Relaxed structures from a DFT study of an ordered monolayer of the alcohol C10H5F17O (R-OH → RO* + ½ H2, R = 1H,1H,2H,2H-perfluorodecyl) on bare Co(0001)

They can include metastable forms, forms that only their symmetry keeps from distorting, and reference structures, such as a clean host or a free molecule. Many lattices were held, and may come from another functional. Learned potentials proposed many of the starting structures, and made any amorphous part.

A slab (20 C, 40 Co, 34 F, 8 H and 2 O atoms, net moment 66.4 μB), relaxed in rev-vdW-DF2 with the first 20 atoms held:
104
Lattice="1.2316 10.6666 0 -4.9267 0 0 0 0 42" pbc="T T F"
Co -2.463 1.422 1
Co 0 1.422 1
Co -3.695 3.555 1
Co -1.232 3.555 1
Co -2.463 5.689 1
Co 0 5.689 1
Co -3.695 7.822 1
Co -1.232 7.822 1
Co -2.463 9.955 1
Co 0 9.955 1
Co -3.695 0.711 3.001
Co -1.232 0.711 3.001
Co -2.463 2.844 3.001
Co 0 2.844 3.001
Co -3.695 4.978 3.001
Co -1.232 4.978 3.001
Co -2.463 7.111 3.001
Co 0 7.111 3.001
Co -3.695 9.244 3.001
Co -1.232 9.244 3.001
Co -2.466 1.418 5.019
Co 0.012 1.433 5.034
Co -3.699 3.569 5.047
Co -1.22 3.565 5.042
Co -2.458 5.686 5.019
Co 0.002 5.697 5.044
Co -3.687 7.834 5.027
Co -1.233 7.838 5.031
Co -2.461 9.96 5.04
Co 0.003 9.953 5.044
Co -1.227 0.75 6.934
Co -2.461 2.823 6.932
Co -2.459 7.079 6.94
Co 0.002 7.141 6.944
Co -3.686 0.747 7.021
Co 0.007 2.827 7.048
Co -3.675 4.995 7.026
Co -1.243 4.988 7.032
Co -3.735 9.228 7.017
Co -1.191 9.221 7.041
O 0.02 4.298 8.412
O -2.484 9.942 8.366
C 0.072 4.514 9.835
H -3.817 8.281 9.846
C -2.624 10.092 9.789
H -4.637 0.186 9.961
H -1.476 3.019 10.116
H -3.803 4.673 10.126
H -0.495 5.432 10.061
H -1.67 10.462 10.194
C -3.028 8.769 10.448
H 0.171 2.452 10.519
H -2.171 8.081 10.523
C -0.516 3.312 10.576
F 0.18 9.806 11.705
C -3.578 9.063 11.83
C -0.765 3.673 12.03
F -1.774 4.613 12.1
F -0.038 7.16 12.052
F -2.274 1.882 12.351
F -2.676 9.83 12.531
F 0.368 4.246 12.57
F -2.84 6.98 12.674
C -3.926 7.805 12.686
F -0.131 1.56 12.858
C -1.162 2.455 12.922
F -0.479 8.942 14.148
C 0.594 8.1 14.174
C -1.458 2.766 14.432
F -2.516 3.621 14.483
F -0.882 6.255 14.495
F -2.836 0.848 14.776
F -3.282 8.725 14.779
F -0.357 3.381 14.955
F -3.667 5.97 15.014
C 0.217 6.846 15.045
F -0.687 0.696 15.331
C -1.78 1.512 15.328
C -0.102 7.195 16.549
F -1.135 8.086 16.563
C -2.133 1.867 16.823
F -3.23 2.674 16.824
F -1.641 5.411 16.927
F -3.928 7.776 17.107
F -2.254 10.607 17.214
F -1.077 2.544 17.363
F 0.497 5.048 17.415
C -0.507 5.969 17.445
C -2.436 0.63 17.746
F -0.105 10.487 17.774
C -0.787 6.335 18.944
F -1.795 7.253 18.993
C -2.792 1.001 19.229
F -3.88 1.822 19.237
F -2.345 4.555 19.394
F 0.336 6.873 19.501
F -2.936 9.742 19.688
F -1.736 1.652 19.797
F -0.241 4.214 19.936
C -1.218 5.139 19.856
C -1.895 10.456 20.162
F -0.825 9.645 20.304
F -1.461 5.623 21.096
F -3.459 0.28 21.379

A slab (20 C, 40 Co, 34 F, 8 H and 2 O atoms, net moment 66.2 μB), relaxed in rev-vdW-DF2 with the first 20 atoms held:
104
Lattice="1.2316 10.6666 0 -4.9267 0 0 0 0 42" pbc="T T F"
Co -2.463 1.422 1
Co 0 1.422 1
Co -3.695 3.555 1
Co -1.232 3.555 1
Co -2.463 5.689 1
Co 0 5.689 1
Co -3.695 7.822 1
Co -1.232 7.822 1
Co -2.463 9.955 1
Co 0 9.955 1
Co -3.695 0.711 3.001
Co -1.232 0.711 3.001
Co -2.463 2.844 3.001
Co 0 2.844 3.001
Co -3.695 4.978 3.001
Co -1.232 4.978 3.001
Co -2.463 7.111 3.001
Co 0 7.111 3.001
Co -3.695 9.244 3.001
Co -1.232 9.244 3.001
Co -2.456 1.424 5.04
Co 0 1.435 5.044
Co -3.703 3.568 5.04
Co -1.219 3.57 5.042
Co -2.463 5.689 5.015
Co -0.004 5.697 5.041
Co -3.691 7.82 5.007
Co -1.236 7.836 5.013
Co -2.458 9.971 5.035
Co 0 9.973 5.043
Co -2.457 2.853 6.921
Co -2.465 7.12 6.95
Co 0 7.151 6.939
Co -3.69 9.218 6.927
Co -3.699 0.722 7.009
Co -1.21 0.722 7.046
Co 0.01 2.841 7.041
Co -3.678 5.004 7.013
Co -1.256 5.012 7.022
Co -1.231 9.224 7.009
O -0.009 4.359 8.403
O -1.283 10.605 8.416
H -2.76 9.947 9.68
C 0.086 4.673 9.809
C -1.755 10.397 9.756
H -0.358 8.739 9.895
H -3.895 5.217 9.978
H -0.751 5.337 10.078
H -3.083 0.712 10.247
H -4.203 2.64 10.165
H -0.969 2.96 10.643
C 0.048 3.382 10.625
C -0.819 9.488 10.562
H -0.016 10.071 11.037
F -2.148 7.578 11.075
C -1.616 8.735 11.622
C -4.403 3.649 12.04
F -3.063 4.01 12.009
F -2.689 9.5 12.043
F 0.222 7.537 12.488
F -3.658 1.469 12.59
F -0.167 4.705 12.59
F -0.888 1.926 12.859
C -0.79 8.367 12.892
C -4.548 2.431 13.003
F -0.253 9.538 13.358
F -2.116 6.527 13.603
C -1.573 7.688 14.07
C -4.303 2.738 14.519
F -2.573 8.536 14.455
F -3.174 3.495 14.627
F -0.136 0.529 15.049
F -0.435 3.462 14.98
F 0.295 6.516 14.985
F -2.886 0.938 15.167
C -0.705 7.372 15.346
C -4.126 1.453 15.412
F -0.167 8.543 15.791
F -2.057 5.558 16.095
C -1.503 6.722 16.535
C -4.272 1.741 16.949
F -2.494 7.585 16.907
F -0.632 2.122 17.198
F -3.435 2.773 17.258
F 0.345 5.526 17.464
F -2.671 0.096 17.647
F -3.578 10.175 17.582
C -0.64 6.408 17.812
C -3.946 0.522 17.885
F -0.076 7.568 18.255
F -2.017 4.616 18.585
C -1.441 5.779 19.001
C -4.066 0.836 19.417
F -2.415 6.651 19.392
F -0.394 1.291 19.696
F -3.161 1.802 19.744
F 0.348 4.517 20.005
F -1.349 9.748 20.15
F -3.503 9.316 20.175
C -0.604 5.436 20.278
C -2.574 10.278 20.359
F -0.024 6.538 20.797
F -1.449 4.918 21.199
F -3.876 0.044 21.639

A slab (20 C, 40 Co, 34 F, 8 H and 2 O atoms, net moment 66.2 μB), relaxed in rev-vdW-DF2 with the first 20 atoms held:
104
Lattice="1.2316 10.6666 0 -4.9267 0 0 0 0 42" pbc="T T F"
Co -2.463 1.422 1
Co 0 1.422 1
Co -3.695 3.555 1
Co -1.232 3.555 1
Co -2.463 5.689 1
Co 0 5.689 1
Co -3.695 7.822 1
Co -1.232 7.822 1
Co -2.463 9.955 1
Co 0 9.955 1
Co -3.695 0.711 3.001
Co -1.232 0.711 3.001
Co -2.463 2.844 3.001
Co 0 2.844 3.001
Co -3.695 4.978 3.001
Co -1.232 4.978 3.001
Co -2.463 7.111 3.001
Co 0 7.111 3.001
Co -3.695 9.244 3.001
Co -1.232 9.244 3.001
Co -2.468 1.439 5.045
Co 0.009 1.435 5.044
Co -1.233 3.545 5.021
Co -2.464 5.7 5.04
Co 0.003 5.696 5.031
Co -3.691 7.825 5.036
Co -1.234 7.826 5.004
Co -2.459 9.965 5.015
Co -0.004 9.955 5.006
Co -3.694 3.574 5.065
Co -1.231 0.68 6.934
Co -1.229 4.935 6.923
Co -3.699 9.273 6.934
Co -1.227 9.257 6.947
Co -3.685 0.67 7.016
Co -0.015 2.842 7.036
Co -2.45 2.85 7.048
Co -3.692 5.009 7.019
Co -2.428 7.148 7.016
Co -0.037 7.13 6.988
O -3.702 2.061 8.401
O -3.705 6.526 8.371
H -0.153 0.279 9.759
C -3.777 2.019 9.835
H -0.678 5.551 9.813
C -3.861 6.834 9.765
H 0.567 7.814 9.855
H -4.515 2.773 10.149
H -2.791 2.289 10.247
H -2.865 6.9 10.227
H -2.167 10.567 10.243
C -4.212 0.639 10.342
H -4.096 4.795 10.399
C 0.241 5.724 10.402
C -4.621 0.78 11.796
C -0.146 6.075 11.822
F -1.172 7 11.821
F -0.829 1.577 11.861
F 0.148 9.54 11.886
F -1.684 4.295 11.97
F -2.64 9.294 12.437
F -3.619 1.417 12.491
F -4.004 6.651 12.472
C -3.722 10.122 12.545
F 0.434 3.932 12.571
C -0.599 4.826 12.632
F -1.489 0.453 14.128
C -0.964 5.049 14.135
C 0.838 10.307 14.064
F -2.022 5.903 14.188
F -2.382 3.148 14.313
F -0.561 8.4 14.28
F -4.266 0.25 14.677
F 0.118 5.624 14.737
F -3.333 8.176 14.803
F -0.245 2.91 14.889
C -1.323 3.744 14.931
C 0.513 9.002 14.868
C -1.689 3.996 16.44
C 0.173 9.26 16.386
F -0.91 10.089 16.444
F -2.767 4.827 16.487
F -3.082 2.076 16.661
F -1.267 7.385 16.662
F -0.624 4.602 17.042
F -3.685 9.87 16.973
F -0.942 1.877 17.239
F -4.039 7.115 17.155
C -0.168 7.975 17.218
C -2.028 2.703 17.261
C -0.482 8.248 18.73
C -2.403 2.965 18.762
F -3.492 3.781 18.815
F -1.544 9.098 18.815
F -3.767 1.003 19.043
F -1.973 6.402 19.095
F 0.605 8.819 19.325
F -1.355 3.571 19.392
C -2.745 1.688 19.596
F 0.15 6.09 19.59
C -0.855 6.988 19.576
F -1.666 0.883 19.695
F -3.109 2.079 20.839
F -1.093 7.39 20.847

A slab (10 C, 24 Co, 17 F, 4 H and 1 O atoms, net moment 39.8 μB), relaxed in rev-vdW-DF2 with the first 12 atoms held:
56
Lattice="-1.2317 6.3999 0 -4.9267 0 0 0 0 42" pbc="T T F"
Co -4.927 1.422 1
Co -2.463 1.422 1
Co -3.695 3.555 1
Co -1.232 3.555 1
Co -4.927 5.689 1
Co -2.463 5.689 1
Co -3.695 0.711 3.001
Co -1.232 0.711 3.001
Co -4.927 2.844 3.001
Co -2.463 2.844 3.001
Co -3.695 4.978 3.001
Co -1.232 4.978 3.001
Co -4.925 1.427 5.02
Co -2.457 1.414 5.011
Co -1.222 3.563 5.046
Co -2.459 5.677 5.03
Co -3.694 3.566 5.05
Co -4.922 5.685 5.059
Co -1.228 0.709 6.949
Co -2.455 2.809 6.934
Co -3.693 0.741 6.952
Co -4.921 2.827 7.017
Co -1.253 4.988 7.037
Co -3.669 4.988 7.055
O -4.956 4.254 8.417
H -0.886 3.011 9.817
C -5.15 3.894 9.797
H -1.646 5.519 9.997
F -3.108 0.464 10.241
H -4.177 3.598 10.22
C -5.816 5 10.612
C -4.871 6.027 11.205
H -1.417 4.524 11.454
F -0.432 1.186 11.645
F -3.801 5.397 11.818
F -2.962 2.437 12.216
C -4.354 0.501 12.286
C -3.496 1.532 13.096
F -1.215 6.036 13.189
F -5.268 3.056 13.558
F -2.488 0.858 13.715
C -4.303 2.324 14.196
F -2.874 4.225 14.259
F -4.892 1.426 15.032
C -3.449 3.303 15.081
F -5.269 4.769 15.584
F -2.475 2.581 15.707
C -4.267 4.065 16.19
F -2.889 6.017 16.216
F -4.808 3.147 17.042
C -3.428 5.076 17.041
F -3.979 0.194 17.609
F -2.426 4.399 17.676
C -4.221 5.85 18.148
F -2.121 0.278 18.774
F -4.745 5.003 19.058

A slab (10 C, 24 Co, 17 F, 4 H and 1 O atoms, net moment 39.8 μB), relaxed in rev-vdW-DF2 with the first 12 atoms held:
56
Lattice="-1.2317 6.3999 0 -4.9267 0 0 0 0 42" pbc="T T F"
Co -4.927 1.422 1
Co -2.463 1.422 1
Co -3.695 3.555 1
Co -1.232 3.555 1
Co -4.927 5.689 1
Co -2.463 5.689 1
Co -3.695 0.711 3.001
Co -1.232 0.711 3.001
Co -4.927 2.844 3.001
Co -2.463 2.844 3.001
Co -3.695 4.978 3.001
Co -1.232 4.978 3.001
Co -2.456 1.412 5.027
Co -3.688 3.548 5.01
Co -1.23 3.563 5.022
Co -4.927 5.695 5.048
Co -4.925 1.419 5.057
Co -2.455 5.7 5.051
Co -4.923 2.876 6.948
Co -3.686 4.943 6.937
Co -3.664 0.719 7.028
Co -2.46 2.844 6.95
Co -1.237 4.961 7.024
Co -1.247 0.731 7.056
O -6.12 6.395 8.408
H -3.413 1.489 9.783
C -5.919 6.128 9.809
H -5.295 5.223 9.883
H -1.973 5.901 10.261
F -0.864 2.457 10.448
C -3.977 0.887 10.519
H -3.251 0.482 11.239
C -4.919 1.786 11.29
F -3.576 3.738 11.295
F -0.772 1.017 12.135
C -4.165 2.846 12.161
F -1.062 4.326 12.538
F -3.184 2.182 12.844
C -5.011 3.642 13.213
F -3.678 5.616 13.235
F -0.657 2.748 14.064
C -4.195 4.673 14.079
F -6.035 6.096 14.574
F -3.175 4.008 14.692
C -5.03 5.407 15.192
F -2.419 0.957 15.257
F -5.562 4.469 16.025
C -2.979 0.019 16.073
F -4.811 1.481 16.548
F -3.223 5.729 16.717
C -3.82 0.769 17.162
F -2.474 2.762 17.294
C -3.024 1.786 18.047
F -5.607 6.255 18.008
F -2.054 1.167 18.751
F -3.895 2.352 18.914

A slab (10 C, 24 Co, 17 F, 4 H and 1 O atoms, net moment 39.8 μB), relaxed in rev-vdW-DF2 with the first 12 atoms held:
56
Lattice="-1.2317 6.3999 0 -4.9267 0 0 0 0 42" pbc="T T F"
Co -4.927 1.422 1
Co -2.463 1.422 1
Co -3.695 3.555 1
Co -1.232 3.555 1
Co -4.927 5.689 1
Co -2.463 5.689 1
Co -3.695 0.711 3.001
Co -1.232 0.711 3.001
Co -4.927 2.844 3.001
Co -2.463 2.844 3.001
Co -3.695 4.978 3.001
Co -1.232 4.978 3.001
Co -4.92 1.416 5.012
Co -2.464 1.432 5.028
Co -4.923 5.679 5.019
Co -2.461 5.686 5.048
Co -3.685 3.561 5.053
Co -1.235 3.557 5.053
Co -1.228 0.742 6.945
Co -4.921 2.812 6.942
Co -3.696 0.709 6.952
Co -3.716 5 7.026
Co -1.207 4.982 7.018
Co -2.466 2.816 7.055
O -2.472 4.321 8.4
C -2.419 4.68 9.792
H -1.904 5.652 9.864
H -0.878 3.165 10.008
F -3.076 1.738 10.246
H -3.451 4.814 10.156
C -1.66 3.645 10.622
C -2.556 2.574 11.216
H -1.161 4.156 11.46
F -0.805 1.037 11.62
F -3.635 3.166 11.851
F -4.413 6.152 12.188
C -1.813 1.703 12.276
C -2.657 0.654 13.078
F -1.259 2.565 13.181
F -2.11 5.536 13.526
F -3.672 1.31 13.704
F -4.511 4.364 14.219
C -3.078 6.26 14.17
F -1.258 0.755 15.009
C -3.93 5.275 15.049
F -2.11 3.805 15.532
F -4.9 5.993 15.687
F -4.494 2.551 16.149
C -3.112 4.5 16.147
C -3.95 3.478 16.986
F -2.572 5.409 17.009
F -2.169 1.946 17.523
F -4.949 4.148 17.633
C -3.155 2.685 18.077
F -4.021 1.851 18.697
F -2.621 3.517 18.996

A slab (10 C, 28 Co, 17 F, 4 H and 1 O atoms, net moment 46.1 μB), relaxed in rev-vdW-DF2 with the first 14 atoms held:
60
Lattice="-6.1583 2.1333 0 -4.9267 -4.2666 0 0 0 42" pbc="T T F"
Co -7.39 -2.844 1
Co -4.927 -2.844 1
Co -8.622 -0.711 1
Co -6.158 -0.711 1
Co -3.695 -0.711 1
Co -1.232 -0.711 1
Co -4.927 1.422 1
Co -6.158 -3.555 3.001
Co -9.853 -1.422 3.001
Co -7.39 -1.422 3.001
Co -4.927 -1.422 3.001
Co -2.463 -1.422 3.001
Co -6.158 0.711 3.001
Co -3.695 0.711 3.001
Co -4.918 -2.844 5.018
Co -6.169 -0.722 5.027
Co -3.702 -0.701 5.022
Co -1.235 -0.709 5.015
Co -7.396 -2.839 5.064
Co -8.62 -0.712 5.06
Co -4.925 1.421 5.053
Co -6.127 -3.572 6.948
Co -6.195 0.69 6.947
Co -9.874 -1.401 7.014
Co -4.928 -1.424 6.953
Co -2.469 -1.38 6.953
Co -3.707 0.678 7.041
Co -7.367 -1.409 7.061
O -8.674 -2.154 8.405
C -9.056 -2.19 9.789
H -5.097 1.548 9.854
F -5.923 -2.018 9.999
H -9.201 -1.155 10.134
H -2.79 0.411 10.163
C -8.047 -2.928 10.662
C -6.823 -2.112 11.045
F -7.173 -0.818 11.384
H -3.635 1.053 11.593
F -3.928 -1.766 11.834
F -5.646 -3.988 11.881
C -6.071 -2.738 12.263
C -4.847 -1.942 12.835
F -5.282 -0.714 13.243
F -6.982 -2.879 13.277
F -9.756 -1.695 13.577
F -2.012 -1.59 13.754
C -4.122 -2.652 14.041
C -2.966 -1.818 14.704
F -5.046 -2.926 15.005
F -3.47 -0.623 15.128
F -8.022 -1.629 15.577
F -6.252 0.501 15.577
C -8.448 -0.385 15.942
C -7.222 0.396 16.532
F -3.223 -2.645 16.931
F -1.463 -0.486 16.902
F -6.088 -1.501 17.489
C -6.551 -0.266 17.782
F -5.507 0.511 18.154
F -7.417 -0.354 18.813

A slab (10 C, 28 Co, 17 F, 4 H and 1 O atoms, net moment 46.2 μB), relaxed in rev-vdW-DF2 with the first 14 atoms held:
60
Lattice="-6.1583 2.1333 0 -4.9267 -4.2666 0 0 0 42" pbc="T T F"
Co -7.39 -2.844 1
Co -4.927 -2.844 1
Co -8.622 -0.711 1
Co -6.158 -0.711 1
Co -3.695 -0.711 1
Co -1.232 -0.711 1
Co -4.927 1.422 1
Co -6.158 -3.555 3.001
Co -9.853 -1.422 3.001
Co -7.39 -1.422 3.001
Co -4.927 -1.422 3.001
Co -2.463 -1.422 3.001
Co -6.158 0.711 3.001
Co -3.695 0.711 3.001
Co -8.609 -0.711 5.022
Co -3.703 -0.721 5.025
Co -1.235 -0.699 5.021
Co -4.927 1.425 5.016
Co -7.386 -2.843 5.056
Co -4.929 -2.839 5.066
Co -6.154 -0.713 5.065
Co -3.729 0.688 6.949
Co -6.175 -3.586 7.038
Co -9.817 -1.437 6.953
Co -7.401 -1.4 7.032
Co -2.46 -1.422 6.955
Co -6.162 0.752 6.952
Co -4.897 -1.412 7.068
O -6.183 -2.159 8.417
H -1.15 -0.04 9.74
C -6.447 -2.189 9.835
F -3.684 -2.834 9.98
H -7.54 -2.143 9.966
H -6.001 -1.286 10.282
C -5.941 -3.485 10.47
C -4.481 -3.514 10.884
F -5.26 1.575 10.913
H -1.628 0.532 11.351
F -8.128 -0.089 11.951
C -4.223 -2.916 12.305
F -4.649 -1.61 12.302
C -8.905 -0.791 12.833
F -8.453 -2.083 12.877
F -5.006 -3.622 13.181
F -6.352 -0.105 13.991
F -2.741 -0.933 14.153
C -8.722 -0.152 14.262
C -7.315 -0.411 14.909
F -3.512 -2.792 15.099
F -7.217 -1.735 15.232
F -0.664 -0.401 15.85
F -4.781 -0.338 16.195
C -7.048 0.435 16.21
C -5.821 -0.075 17.043
F -8.152 0.39 17.011
F -9.642 -2.264 17.548
F -6.17 -1.224 17.688
C -5.298 0.929 18.122
F -4.378 0.3 18.887
F -6.311 1.347 18.914

A slab (10 C, 28 Co, 17 F, 4 H and 1 O atoms, net moment 46.1 μB), relaxed in rev-vdW-DF2 with the first 14 atoms held:
60
Lattice="-6.1583 2.1333 0 -4.9267 -4.2666 0 0 0 42" pbc="T T F"
Co -7.39 -2.844 1
Co -4.927 -2.844 1
Co -8.622 -0.711 1
Co -6.158 -0.711 1
Co -3.695 -0.711 1
Co -1.232 -0.711 1
Co -4.927 1.422 1
Co -6.158 -3.555 3.001
Co -9.853 -1.422 3.001
Co -7.39 -1.422 3.001
Co -4.927 -1.422 3.001
Co -2.463 -1.422 3.001
Co -6.158 0.711 3.001
Co -3.695 0.711 3.001
Co -7.398 -2.833 5.02
Co -4.932 -2.843 5.011
Co -3.685 -0.71 5.02
Co -4.938 1.412 5.025
Co -8.622 -0.707 5.055
Co -6.165 -0.705 5.062
Co -1.232 -0.714 5.065
Co -9.89 -1.446 6.944
Co -4.894 -1.438 6.947
Co -6.164 -3.512 6.951
Co -7.408 -1.448 7.039
Co -2.484 -1.394 7.041
Co -3.696 0.712 6.959
Co -6.126 0.714 7.069
O -7.407 -0.016 8.414
H -3.374 -2.817 9.547
C -7.454 -0.176 9.85
H -6.956 -1.128 10.1
C -2.756 -2.307 10.31
H -6.89 0.653 10.307
H -3.136 -1.278 10.416
F -5.267 -3.284 11.2
F -8.842 -2.271 11.417
C -9.098 -0.924 11.612
C -4.385 -2.91 12.193
F -4.585 -1.582 12.456
F -8.203 -0.479 12.563
F -2.135 0.416 13.145
F -5.838 1.324 13.142
C -4.706 -3.754 13.477
C -6.136 -3.509 14.092
F -6.27 -2.184 14.386
F -9.925 -1.331 14.424
F -3.859 -0.223 15.046
F -7.471 0.742 15.144
C -1.495 -0.065 15.406
C -2.942 0.13 15.996
F -8.038 -2.817 16.306
F -5.521 -3.938 16.355
F -3.137 -2.044 16.979
F -5.632 -0.802 17.04
C -3.234 -0.717 17.283
C -4.651 -0.492 17.915
F -2.315 -0.412 18.244
F -4.81 0.787 18.318
F -4.762 -1.302 18.992
